Simulation summary

1. CoPd2PtNi8B4 in Cm: PBEsol+DMFT largest long-lived d-shell local moment in the paramagnetic state 1.005 μ_B, highest instantaneous on-site magnetic moment of the d electrons 1.658 μ_B, quasiparticle mass enhancement 1.778
2. In8Al2As8BiSb in Pm: r²SCAN-L volume 29.2 A^3/atom
3. Mg8Pt2Bi3 in Cmmm, (110) surface, 15.3 Å film: DFT-PBEsol average nearest-neighbor distance 2.755 Å, geometric slab thickness excluding atomic radii 13.66 Å, minimum distance between any two atoms 2.588 Å
4. In6Al2N5P3 in No. 8, neutral In vacancy (site 6 of 6), 32-atom cell: DFT-PBEsol N(E) within ~0.4 eV of E_F 0.349 states/eV per atom
5. CaLaCuSe2Te in No. 63: hybrid DFT (HSE06) computed maximum gap around the Fermi energy 1.611 eV, computed HOMO-LUMO energy gap ΔE_HL 1.611 eV
6. PtS (platinous sulfide) in No. 84, Zn at the Pt position (site 3 of 3), 1 in 16: DFT (r2SCAN) unit-cell edge length a 6.450 Å, unit cell dimension c 6.653 Å, average nearest-neighbor distance at the 4-coordinate dopant site 2.449 Å, relative change in mean atomic volume 0.561 %
7. In2AlGa2As4Sb in Cm: B1WC (remark: doubtful: it includes the strain energy of another functional's geometry) E_mix (ref. In2Ga3As4Sb and In2Al3As4Sb, both Imm2) -2.293 meV per atom
8. CuAuO2 in No. 194: HISS maximum local spin moment 1.036 μ_B
9. TiSn3S4Se4 in No. 5, neutral interstitial Cu atom, 24-atom cell: hybrid DFT (HSE06) computed maximum gap around the Fermi energy 0.694 eV, computed HOMO-LUMO energy gap ΔE_HL 0.000 eV
10. ZrIrSn in No. 190, Al at the Sn position, 1 in 12: r²SCAN+SOC (remark: doubtful: it includes the strain energy of another functional's geometry) substitutional energy -0.55 eV
11. K2NaRhH6 in P-3m1, neutral H vacancy, 30-atom cell, from the pure elements: MS-PBEl (remark: doubtful: it includes the strain energy of another functional's geometry) formation energy 1.37 eV
12. Y4Ni3PdSi2 in No. 8: PET-OMat-S (machine-learned potential) isotropic shear modulus μ (Hill approximation) 34.28 GPa, Hill Young's modulus E_H 91.97 GPa, highest phonon frequency at q = 0 for the cell used in the calculation 335.8 1/cm, E_mix (ref. Y2Ni2Si and Y2Pd2Si, both Immm) 2.731 meV per atom, Poisson's ratio from the Hill-averaged bulk and shear moduli 0.341, polycrystalline longitudinal elastic wave velocity v_l 4.789 km s⁻¹
13. RbK2NbO4 in No. 121, (100) slab, 8.9 Å film: HISS valence band maximum below the vacuum level 6.77 eV
14. Pt4Pd5Zn4 in No. 87: DFT-PBEsol formation energy from the elements -0.38 eV/atom
15. NbNiSi2 in No. 129, neutral Si vacancy (8-fold site), 32-atom cell, from the pure elements: hybrid DFT (HSE06) (remark: doubtful: it includes the strain energy of another functional's geometry) formation energy 2.64 eV
16. Sr4Sb2O in No. 107: MS2 CBM effective mass 0.24 m_e
17. BaSr in No. 141, (001) slab, 9.6 Å film: N12-SX work function φ 2.31 eV
18. CaZrGe2O7 in No. 5: TASK (remark: doubtful) CBM effective mass 0.90 m_e
19. CdSnCl6 in No. 148, (10-10) slab, 9.0 Å film: DFT (LDA) valence band maximum below the vacuum level 7.56 eV
20. Bi2AsS2 in No. 12, Sb at the Bi position (3-fold site), 12.5% Sb: AM05 computed maximum gap around the Fermi energy 0.238 eV, computed HOMO-LUMO energy gap ΔE_HL 0.238 eV
21. CoCrP2 in No. 11: r²SCAN+rVV10 formation energy from the elements -0.50 eV/atom
22. SmNi4Sn2 in No. 140: DFT-PBEsol formation energy from the elements -0.41 eV/atom
23. CrFe3Sb4 in P-3m1, (10-10) surface, 3.4 Å film: HSEsol work function φ 4.54 eV
24. CsCrTe2 in No. 166, (11-20) slab, 8.3 Å film: HSEsol maximum local spin moment 3.602 μ_B